Fe3PdTi4 (space group P4/mmm)
functional: r2SCAN meta-GGA
magnetisation μ0M: 0.15 T
spin polarisation P(EF): -4 %

europium sulfide (space group Pm-3m)
functional: r2SCAN meta-GGA
magnetisation μ0M: 1.78 T
spin polarisation P(EF): 100 %
experiment: EuS (Fm-3m): saturation magnetisation 1.488 T (low temperature, T to 0 K)